How well do first-principles methods describe K2LiAlH6 (R-3m)?

Density: lab: 1.571 g/cm³ | calculated: DFT-PBE 1.57 g/cm³; DFT-r2SCAN 1.62 g/cm³